DFT results

| compound | space group | method | r2SCAN gap with the coupling [eV] |
|---|---|---|---|
| C₁₃H₁₃BrO₃ | Cc | r2SCAN+SOC | 4.04 |
| AcLa₂Na₃Se₆ | C2/m | r2SCAN+SOC | 2.48 |
| CaMgNa₂Sb₂ | Pmc2₁ | r2SCAN+SOC | 1.19 |
| lead zirconate | Cm | r2SCAN+SOC | 2.83 |